DFT results

rupture of the B–O bond of BF2-OSi(OH)3 (a molecular model of borosilicate glass) by the OH⁻ anion in water, 3 additional explicit water molecules, 1 M etchant, associative mechanism | ωB97M-V/SMD//B3LYP-D4 (remark: this method missed its lab check; rough, as its top isn't a saddle) | continuum solvation contribution to the Gibbs energy of activation at 25 °C: 13.6 kJ mol⁻¹ | thermal enthalpy component of the free energy barrier at 25 °C: 3.7 kJ mol⁻¹ | entropy correction (-TΔS) to the Gibbs activation energy at 25 °C: -10.6 kJ mol⁻¹